Computed values

Within PBEsol ΔSCF on r²SCAN geometries, a zirconium-for-lanthanum substitution in hexagonal La<sub>2</sub>O<sub>3</sub> in P-3m1 (charge +1, atom: O with 1 Zr at 2.24 Å, 4 La at 2.60 to 2.79 Å and 2 O at 2.76 to 2.81 Å, 2.2 Å from the defect) (remark: such values missed their lab check) is found to have an O 1s binding energy shift with respect to the corresponding site in the pristine bulk of 0.27 eV and an O 1s binding energy minus its site-averaged value in the defect-free lattice of 0.01 eV. Within LAK ΔSCF on r²SCAN geometries, an O atom (neighbours Zn at 2.05 Å (which has 5 O), In at 2.12 Å (5 O), In at 2.18 Å (5 O), In at 2.27 Å (5 O); 2.72 Å from the defect) at an O vacancy holding one H (charge +1; as H on metal; the missing O was bonded to 3 In and 1 Zn; nearest metals In at 2.1 Å, In at 2.3 Å, In at 2.4 Å, Zn at 2.4 Å and Zn at 3.0 Å) in am-InGaZnO<sub>4</sub> (remark: not checked against measurements; a learned potential made the glass; without the cell's charged background, about 0.2 eV higher per unit of positive charge) is found to have an oxygen 1s core-level binding energy minus its mean value in the film without defects of -0.03 eV. Within r²SCAN ΔSCF on HSE06 geometries, an O atom (bonded to 2 Si at 1.59 to 1.60 Å with an angle of 144°; 3.7 Å into the amorphous SiO2 from the interface) in a stack of SiO<sub>2</sub>-covered Si(110) (model #2) (remark: atoms' shifts narrowly missed their lab check; one small model of the interface) is found to have an O 1s binding energy shift relative to the average inside the amorphous SiO<sub>2</sub> of -0.18 eV. Within HSE06 ΔSCF, an O atom (bonded to 1 Ga at 1.82 Å, 1 Al at 1.82 Å and 1 In at 2.15 Å; 2.6 Å from the defect's centre; 0.2 Å into the amorphous Al2O3 from the interface) at an O vacancy with added N (charge -1; 2.6 Å into the amorphous Al2O3 from the interface) in a stack of amorphous InGaZnO<sub>4</sub> capped with amorphous Al<sub>2</sub>O<sub>3</sub> (remark: atoms' shifts narrowly missed their lab check; one small model of the interface; includes a wider rearrangement of the stack) is found to have a ΔBE (O 1s, same atom, with defect minus without) of -0.11 eV. Within HSE06 ΔSCF on r²SCAN geometries, an O atom (neighbours Zn at 1.95 Å (which has 4 O), Zn at 1.97 Å (5 O), Zn at 1.98 Å (3 O), In at 2.21 Å (4 O); 2.68 Å from the defect) at interstitial H (charge -1; as H on metal; nearest metals Zn at 1.6 Å, In at 2.0 Å, Zn at 2.8 Å, Zn at 3.5 Å and Zn at 3.6 Å) in amorphous In-Ga-Zn oxide (In:Ga:Zn = 2:1:2) (remark: not checked against measurements; a learned potential made the glass; usually not the lowest form at this charge; without the cell's charged background, about 0.2 eV higher per unit of positive charge) is found to have an oxygen 1s core-level binding energy minus its mean value in the film without defects of -0.78 eV. Within HSE06 ΔSCF on r²SCAN geometries, an O atom (neighbours Zn at 1.92 Å (which has 4 O), Zn at 2.02 Å (4 O), Zn at 2.07 Å (4 O), In at 2.16 Å (5 O)) in amorphous InZnO_x (In/Zn = 1/1) (no defects, quench #1) (remark: not checked against measurements; a learned potential made the glass) is found to have an oxygen 1s core-level binding energy minus its mean value in the film without defects of 0.41 eV. An O atom (bonded to 1 H at 0.98 Å and 2 Al at 1.78 to 1.87 Å; bonded to the added H; 2.4 Å into the amorphous Al2O3 from the interface) at an O vacancy with added 2 H (charge +4; 1.1 Å into the amorphous Al2O3 from the interface) in a stack of amorphous Al2O3 on amorphous InGa3Zn2O8 was studied in HSE06 ΔSCF (remark: atoms' shifts narrowly missed their lab check; one small model of the interface; includes a wider rearrangement of the stack; atoms move off their sites; the passivant doesn't stay bonded at the defect), where its ΔBE (O 1s, same atom, with defect minus without) equals 2.97 eV. An O atom (bonded to C; one of 2 alike) of intact adsorbed Mo(CO)6 on bare cubic TaN(100), distorted (coverage 0.65 per nm²) was studied in RPBE ΔSCF on r²SCAN+rVV10 geometries (remark: not checked against measurements; the thin slab distorts; the surface is metastable, as it has a lower form; the slab is probably too thin, so it may be 0.4 eV off; a charge-transfer final state, so the main line may lie higher), where its core-level shift (CLS) of O 1s, after addition of the surface's pre-adsorption work function, with respect to O bound to C in the free hexacarbonylmolybdenum(0) molecule equals -3.55 eV. Within LAK ΔSCF on r²SCAN geometries, an O atom (neighbours In at 2.09 Å (which has 5 O), In at 2.11 Å (5 O), In at 2.15 Å (5 O); 1.93 Å from the defect) at an O vacancy (charge +2; the missing O was bonded to 4 In; nearest metals In at 2.1 Å, In at 2.4 Å, In at 2.5 Å, In at 2.6 Å and Zn at 3.7 Å) in amorphous oxide with a metal composition of In:Ga:Zn = 5:1:3 (remark: not checked against measurements; a learned potential made the glass; without the cell's charged background, about 0.2 eV higher per unit of positive charge) is found to have an oxygen 1s core-level binding energy minus its mean value in the film without defects of 0.13 eV. An O atom (neighbours In at 2.11 Å (which has 6 O), In at 2.16 Å (6 O), In at 2.30 Å (5 O), In at 2.64 Å (6 O); 2.58 Å from the defect) at interstitial H (charge -1; as H on metal; nearest metals In at 1.8 Å, In at 2.2 Å, In at 2.5 Å, In at 3.0 Å and In at 3.1 Å) in amorphous InGaO_x (In/Ga = 3/1) was studied in r²SCAN ΔSCF (remark: not checked against measurements; a learned potential made the glass; usually not the lowest form at this charge; without the cell's charged background, about 0.2 eV higher per unit of positive charge), where its oxygen 1s core-level binding energy minus its mean value in the film without defects equals -0.86 eV. Within r²SCAN ΔSCF on HSE06 geometries, an O atom (bonded to 2 Si at 1.61 to 1.62 Å with an angle of 148°; 3.0 Å from the defect's centre; 2.6 Å into the amorphous Si4O5N2 from the interface) at an N dangling bond (backed by two Si) with S in place of the N (charge 0; 4.8 Å into the amorphous Si4O5N2 from the interface) in a stack of Si<sub>4</sub>O<sub>5</sub>N<sub>2</sub>/Si(001) (remark: atoms' shifts narrowly missed their lab check; one small model of the interface) is found to have a ΔBE (O 1s, same atom, with defect minus without) of 0.06 eV. An O atom (in C2F3O2; bonded to C; accepting an H bond from O) of reacted CF3COOH (split into C2F3O2 (on Al) and H (on O)) on bare α-Al2O3(0001) (coverage 0.73 per nm²) was studied in HSE06 ΔSCF on r²SCAN+rVV10 geometries (remark: not checked against measurements; other products may be lower; less sure, as electrons probably drifted into a level that the hole pulls down), where its O 1s core-electron binding energy shift (ΔCEBE) relative to O bound to C in an isolated CF<sub>3</sub>COOH molecule equals -2.10 eV.